r2SCAN gives Al4Pt2MoTi (space group Pmmm, #47) a N(E) within ~0.2 eV of EF of 0.672 states/eV per atom.
HSE06+BSE gives La5YO9 (space group P3m1) a BSE refractive index at 589 nm of 2.166.